Simulation summary

kappa-Fe3AlC | LAK | net magnetic moment μ: 1.2 Bohr magnetons per atom
Cr1 Te2, two-dimensional (2D) nanosheet, +4% uniaxial strain in its plane, at right angles to a shortest lattice vector | DFT (PBE) | net magnetic moment μ: 0.8 Bohr magnetons per atom